First-principles data

Formula; Case; Method; Remark; Result
gas-phase electron-impact dissociative ionization InH(NH3) + e⁻ → NH3⁺ + InH + 2e⁻; -; r²SCAN-D4//ωB97X-D3(BJ); not checked against measurements; thermochemical threshold at 0 K 10.35 eV
tetragonal P42/nmc ZrO2 co-doped with Sc on 6.25% of cation sites and F on 3.12% of anion sites; 0 GPa, Zr30Sc2O62F2 quasirandom supercell, single configuration; r²SCAN+rVV10; this method missed its lab check; ΔE vs. Pca2_1 33.0 meV per formula unit